First-principles data

Neutral In_{Y} (site 4 of 4) in AlInN6Y4 [P3m1] (36-atom host supercell) was studied in PBE0@PBE, where its calculated largest spacing between adjacent energy levels near the Fermi level equals 2.897 eV and its calculated energy separation between the highest filled and lowest empty states equals 2.897 eV.